Simulation summary

rubidium calcium trichloride (RbCaCl3) (R3c), neutral Ca-on-Rb antisite (Ca(Rb)), periodic cell with 40 atoms; DD-PBE0; theoretical max. energy gap near EF: 5.903 eV; theoretical occupied-unoccupied gap: 2.188 eV; net spin magnetization integrated over the cell: 1 μ_B; maximum local spin moment: 0.077 μ_B
disodium hexatitanate (Na2Ti6O13) (C2/m), Pb dopant on a Na site (Pb(Na)), sublattice concentration 1/4; HSE06 (remark: doubtful: a hybrid seldom loses a moment, so this one has probably kept a false state from its start); theoretical max. energy gap near EF: 3.702 eV; theoretical occupied-unoccupied gap: 0.000 eV; net spin magnetization integrated over the cell: 0.000 μ_B; maximum local spin moment: 0.183 μ_B; vs experiment: undoped Na2Ti6O13 (C2/m): band gap 3.5 eV (powder)
OsCsNO3 (Pnma), F dopant on an O site (F(O)) (3-fold site), sublattice concentration 1/12; CAM-B3LYP (remark: doubtful); theoretical max. energy gap near EF: 5.834 eV
chalcopyrite zinc silicon diarsenide; mBJ; theoretical max. energy gap near EF: 1.774 eV; theoretical occupied-unoccupied gap: 1.774 eV; vs experiment: band gap 1.74 eV (chalcopyrite, 298 K, pseudodirect)
CuInTe2 (I-42d), Mn substituting for In, 25% Mn; HSE06 (remark: doubtful: the moment doesn't fit the electron count, so bands are partly filled on this k-mesh); theoretical max. energy gap near EF: 0.801 eV; theoretical occupied-unoccupied gap: 0.000 eV; net spin magnetization integrated over the cell: 4.25 μ_B; maximum local spin moment: 4.441 μ_B; vs experiment: undoped CuInTe2 (chalcopyrite, I-42d): band gap 0.95 eV (298 K)
MgSiO3 post-perovskite (Cmcm), Re substituting for Mg, 16.7% Re; DD-PBE0 (remark: doubtful); theoretical max. energy gap near EF: 3.711 eV; vs experiment: undoped MgSiO3 (enstatite, Pbca): band gap 8.8 eV (300 K, normal-incidence specular reflectance)
AlGa2In5N8 (P3m1); r²SCAN+SOC; theoretical max. energy gap near EF: 0.528 eV; theoretical occupied-unoccupied gap: 0.528 eV
ordered Sc0.625Ga0.375N (P2/m); GW (G0W0@r²SCAN); theoretical max. energy gap near EF: 2.167 eV; theoretical occupied-unoccupied gap: 2.167 eV